Computed values

| crystal | system | functional | remark | result |
|---|---|---|---|---|
| (110) surface of silicon covered by chlorine atoms | band of the Si-Cl stretch of Cl bonded to Si (one mode per cell) at the reacting site before the step H(g) + Cl* → HCl(g) (at a surface Si atom), lateral cell size 1.3 nm² | r2SCAN+rVV10 | - | harmonic normal-mode frequency 555 cm⁻¹ |
| hydroxylated α-Al2O3(0001), with 15.3 bridging OH per nm² | band of the umbrella of CH3 bonded to O (mixed with the C-C stretch of CH bonded to two C; one mode per cell) at the reacting site after the step O-H* + Hf(MeCp)2Me(OMe) → O-Hf(MeCp)2(OMe)* + CH4, 1.4 nm² cell | DFT-PBEsol | such values missed their lab check in r2SCAN+rVV10; the product may have lower forms | harmonic normal-mode frequency 1393 cm⁻¹ |
| hydroxylated α-cristobalite SiO₂(101) (single silanols, 4.9 OH/nm²) | band of the bend of OH bonded to Si (the higher in wavenumber of 2 such; one mode per cell) at the reacting site after the step O-H* + SiPh(OMe)3 → O-SiPh(OMe)2* + MeOH, lateral cell size 1.6 nm² | r2SCAN+rVV10 | such values missed their lab check in r2SCAN+rVV10; the product may have lower forms | harmonic normal-mode frequency 1042 cm⁻¹; harmonic band position after H → D exchange 781 cm⁻¹ |
| (0001) surface of β-Si₃N₄ bearing 6.0 NH₂ and 6.0 NH per square nanometer | band of the Si-N stretch of NH2 bonded to Si (mixed with the motion of the slab's own bonds; one mode per cell) at the reacting site before the step N-H* + SiH3(NiPr2) → N-SiH3* + HNiPr2, lateral cell size 1.5 nm² | r2SCAN+rVV10 | such values missed their lab check in r2SCAN+rVV10 | harmonic normal-mode frequency 838 cm⁻¹; harmonic band position after H → D exchange 796 cm⁻¹ |
| hydroxylated (1̄11) surface of monoclinic HfO₂ with 2.3 terminal OH/nm² and 2.3 bridging OH/nm² | band of the torsion of OH bonded to Hf (mixed with the motion of the slab's own bonds; one mode per cell) at the reacting site before the step O-H* + MoO2Cl2 → O-MoO2Cl* + HCl, lateral cell size 1.3 nm² | r2SCAN+rVV10 | such values missed their lab check in r2SCAN+rVV10; less sure, as it couples to atoms that were held | harmonic normal-mode frequency 552 cm⁻¹ |